Formula  System  Theory  Remark  E_vac − E_CBM [eV]
SnO  free-standing 2D crystal, +4% uniaxial strain in its plane, at right angles to a shortest lattice vector  WC  -  3.03
BiSbSe3  free-standing 2D crystal, +1% biaxial strain in its plane  PBEsol  -  5.16
SnO2  free-standing 2D crystal, on the lattice of PtO2  r2SCAN  -  5.15
Ga6TeSe2S3  free-standing 2D crystal, -0.8% uniaxial strain along a shortest lattice vector  r²SCAN+D3(BJ)  doubtful  3.89
Bi2GaSbTe6  free-standing 2D crystal  PBE  -  4.75
Sb2SeTe2  sheet  PBE  -  4.39
PbS  free-standing 2D crystal  optB88-vdW  -  2.83
GaGe2SbS5  free-standing 2D crystal  AM05  doubtful  4.49
SnI2  free-standing 2D crystal, on the lattice of GeI2  PBE0@PBE  -  2.74
AuHO2  free-standing 2D crystal, -1.5% uniaxial strain along a shortest lattice vector  PBEsol  doubtful  5.05
BiGaS3  free-standing 2D crystal  revPBE  -  4.30
WSe2  free-standing 2D crystal  PBE  -  3.55